Computed values

compound, symmetry, system, functional, ionization energy [eV]
Bi2(SeO3)2(SeO4), C2/c, (310) surface, r2SCAN+rVV10, 6.75
tetragonal barium titanium oxide, "P4mm, no. 99", (2 1 0) surface plane, r2SCAN, 5.62
TaNbS4, Pmmn, (100) surface, r2SCAN+D4, 6.19
Cd4S3Te, "I-42m, no. 121", (1 0 2) surface plane, r2SCAN+rVV10, 5.99
Ag2MgS4Si, "Pmn21, no. 31", (0 1 0) surface plane, r2SCAN, 5.70
CsMgCl3, P63/mmc, (10-10) surface, r2SCAN+rVV10, 6.50
Cu16La7O32Y, "C2, no. 5", (1 0 0) surface plane, r2SCAN, 4.68
β-strontium hafnium sulfide, -, (1 0 0) surface plane, r2SCAN, 6.32